When C substituting for O together with added H near the amorphous SiO2/amorphous InGaZnO4 interface (structural model 2) (z = 1.7 Å into amorphous SiO2, with z = 0 at interface 1) is calculated with r2SCAN (remark: one site in one model; includes a wider rearrangement of the stack; an unsure charge correction; the passivant doesn't stay bonded at the defect; a nearby site is lower; a lower state of another sort isn't counted; not checked against measurements), the binding energy (positive if bound) relative to interstitial H 5.0 Å into the amorphous SiO2, Fermi level at the VBM of amorphous InGaZnO4 is -0.35 eV.